1. the reaction Ru(cod)(CO)3* → Ru(CO)3* + cod* on Ru(0001) precovered with 10.1 H per nm², 1.59 nm² cell, cod: 1,5-cyclooctadiene: harmonic transition-state theory on r2SCAN+rVV10//rev-vdW-DF2 (remark: the same calculation in rev-vdW-DF2 missed its lab check on clean surfaces' barriers; a bond is so stretched that an adsorbate may be little more than its pieces; a ligand is bound by another atom than usual; the search may have missed a lower arrangement of the layer; only an estimate, as no saddle converged; may be too fast, as any rise to the separated fragments isn't counted) log10(k<sub>1</sub>/s⁻¹), forward step, T = 200 °C -13.5, log10(k<sub>1</sub>/s⁻¹), forward step, T = 300 °C -8.6, log10(k<sub>1</sub>/s⁻¹), forward step, T = 400 °C -5.2